bare Mo(110) versus amorphous SiO2 with 4.1 OH per nm², initial uptake of trimethylindium after the inhibitor (dimethylamino)trimethylsilane (100 Pa; a layer with a one-molecule gap in each cell wherever it stays), precursor at 10 Pa; transition-state theory on r2SCAN+rVV10 (no better than guessing on published processes) (remark: this method missed its lab check on sticking probabilities; first steps on ideal surfaces, not a film's selectivity; one patch of a glass that a learned potential made; the slab has a lower form; this approach missed its lab check on selectivity; uptake on Mo(110) may be too high; uptake on SiO2 may be too high); log10 of the relative uptake rate on Mo(110) versus SiO2 at 150 °C 5.5; log10 of the relative uptake rate on Mo(110) versus SiO2 at 250 °C 5.6